ZnPdLa (Pnma), -1% strain applied along the [001] axis by r²SCAN+SOC -> density of states within about 0.4 eV of the Fermi level 0.639 states/eV per atom
C₆H₆IN (P2₁/m) by SCAN (remark: doubtful: it includes the strain energy of another functional's geometry) -> formation energy -0.05 eV per atom
BaMg2Au2 (I4/mmm), -0.75% uniaxial strain along [001] by DFT (r2SCAN) -> lattice constant a 4.473 Å, lattice constant c 12.56 Å, density 7.664 g/cm³, mean distance to the nearest neighbour 2.913 Å, shortest distance from Au to its first shell of neighbours 2.764 Å, longest distance from Au to its first shell of neighbours 3.033 Å
Ni₂TiZrSi₂ (R3m) by DFT (PBEsol) (remark: doubtful) -> mean electronic relative permittivity 21.26, long-wavelength refractive index (mean over directions) 4.610
Mn₃Ge (Pm-3m), sheared by +1.5% between the [001] and [110] axes by SevenNet-l3i5 (machine-learned potential) -> energy relative to the unstrained cell 0.835 meV/atom, shear stress 1.461 GPa
V₃B₂ (P4/mbm), (001) plane strained biaxially by +1.6%, remaining dimensions unchanged by DFT (r2SCAN) -> density of states within about 0.2 eV of the Fermi level 0.379 states/eV per atom, energy relative to the unstrained cell 10.26 meV/atom, mean in-plane stress, positive in tension 10.16 GPa
ZrGeO₄ (Cmmm) by SevenNet-0+D3(BJ) (machine-learned potential) -> formation energy -2.51 eV per atom
MnCaBaO₄ (I4mm) by hybrid DFT (HSE06) (remark: doubtful) -> electron effective mass 0.43 electron masses
AuFeY₂ (P4/mmm), (001) biaxial strain, ε = -0.75% by PBEsol+DMFT -> largest lasting moment of a d shell in the paramagnet 0.773 μB, largest instantaneous moment of a d shell 1.879 μB, mass enhancement of the quasiparticles 1.632
TiMn₂S₄ (Cm), (001) plane strained biaxially by +1.6%, remaining dimensions unchanged by DFT (PBEsol) -> theoretical band gap 0.00 eV
FeRuPt4Ni4 (P4mm), +1.5% biaxial strain in the (110) plane by hybrid DFT (HSE06) (remark: doubtful) -> energy relative to the unstrained cell 2.236 meV/atom, mean in-plane stress, positive in tension 2.824 GPa
Sc3Pd2In4 (P-6) by DFT (r2SCAN) -> elastic constant C33 114.8 GPa, elastic constant C44 66.24 GPa, Poisson's ratio (Hill average) 0.270, longitudinal speed of sound in a polycrystal 4.680 km/s, transverse speed of sound in a polycrystal 2.629 km/s, elastic Debye temperature 318.6 K